{"formula": "K3Tl2GaBr6", "sg": "C2/m", "xc": "r2SCAN+rVV10", "average volume per atom [Å³/atom]": 34.6}
{"formula": "Fr2UTe3", "sg": "C2/m", "xc": "r2SCAN+rVV10", "average volume per atom [Å³/atom]": 45.1}
{"formula": "Ga2ZnCu9", "sg": "P4/mmm, no. 123", "xc": "r²SCAN", "average volume per atom [Å³/atom]": 12.1}
{"formula": "LaBa2TlSe4", "sg": "P2/m, no. 10", "xc": "r2SCAN+rVV10", "average volume per atom [Å³/atom]": 33.4}
{"formula": "Mg2Cu3Zn", "sg": "P63/mmc", "xc": "r²SCAN", "average volume per atom [Å³/atom]": 14.4}
{"formula": "RuIrPdPt", "sg": "P4mm", "xc": "r²SCAN", "average volume per atom [Å³/atom]": 14.5}
{"formula": "Y4PBr6", "sg": "Pbam, no. 55", "xc": "r2SCAN+rVV10", "average volume per atom [Å³/atom]": 32.1}
{"formula": "ZnAu2Ag", "sg": "Immm, no. 71", "xc": "r²SCAN", "average volume per atom [Å³/atom]": 16.6}